HSE06 predicts that the carbon-potassium pair (C<sub>O</sub>–K<sub>i</sub>) in α-quartz SiO<sub>2</sub> (space group No. 154) (most stable geometry for each charge state) (remark: the supercell may bias an open shell's anisotropy; depends on the cell's size; not checked against measurements) has a defect level E(+1/0) − E<sub>v</sub>, hydrostatic strain with ΔV/V₀ = -1.5% of 3.461 eV, a defect level E(+1/0) − E<sub>v</sub>, hydrostatic strain with ΔV/V₀ = +1.5% of 3.545 eV, a (+1/0) charge transition level above the VBM at -2% biaxial strain in the (001) plane of 3.393 eV, a (+1/0) charge transition level above the VBM at -1% strain under uniaxial stress along [100], most favorable defect orientation of 3.474 eV and a (+1/0) charge transition level above the VBM at +1% strain under uniaxial stress along [100], most favorable defect orientation of 3.541 eV.
HSE06 gives the calcium-hafnium pair (Ca<sub>Al</sub>–Hf<sub>Al</sub>) in AlN (most stable geometry for each charge state) (remark: its two charges lie on unlike sites or axes; not checked against measurements) a defect level E(+1/0) − E<sub>v</sub>, hydrostatic strain with ΔV/V₀ = -1.5% of 0.619 eV, a defect level E(+1/0) − E<sub>v</sub>, hydrostatic strain with ΔV/V₀ = +1.5% of 0.604 eV, a (+1/0) charge transition level above the VBM at -2% biaxial strain in the (001) plane of 0.805 eV, a (+1/0) charge transition level above the VBM at +2% biaxial strain in the (001) plane of 0.419 eV, a (+1/0) charge transition level above the VBM at -1% strain under uniaxial stress along [100], most favorable defect orientation of 0.660 eV and a (+1/0) charge transition level above the VBM at +1% strain under uniaxial stress along [100], most favorable defect orientation of 0.592 eV.
HSE06 gives the lithium-magnesium pair (Li<sub>Ga</sub>–Mg<sub>Ga</sub>) in GaN (most stable geometry for each charge state) (remark: the pair may not be bound; not checked against measurements) a defect level E(-1/-2) − E<sub>v</sub>, hydrostatic strain with ΔV/V₀ = -1.5% of 1.033 eV, a defect level E(-1/-2) − E<sub>v</sub>, hydrostatic strain with ΔV/V₀ = +1.5% of 1.055 eV, a (-1/-2) charge transition level above the VBM at -2% biaxial strain in the (001) plane of 1.018 eV, a (-1/-2) charge transition level above the VBM at +2% biaxial strain in the (001) plane of 0.953 eV, a (-1/-2) charge transition level above the VBM at -1% strain under uniaxial stress along [100], most favorable defect orientation of 1.012 eV and a (-1/-2) charge transition level above the VBM at +1% strain under uniaxial stress along [100], most favorable defect orientation of 1.032 eV.
HSE06 gives the magnesium-carbon pair (Mg<sub>Si</sub>–C<sub>i</sub>) in 4H-SiC (most stable geometry for each charge state) (remark: not checked against measurements) a defect level E(-1/-2) − E<sub>v</sub>, hydrostatic strain with ΔV/V₀ = -1.5% of 2.485 eV, a defect level E(-1/-2) − E<sub>v</sub>, hydrostatic strain with ΔV/V₀ = +1.5% of 2.461 eV, a (-1/-2) charge transition level above the VBM at -2% biaxial strain in the (001) plane of 2.323 eV, a (-1/-2) charge transition level above the VBM at +2% biaxial strain in the (001) plane of 2.401 eV, a (-1/-2) charge transition level above the VBM at -1% strain under uniaxial stress along [100], most favorable defect orientation of 2.410 eV and a (-1/-2) charge transition level above the VBM at +1% strain under uniaxial stress along [100], most favorable defect orientation of 2.474 eV.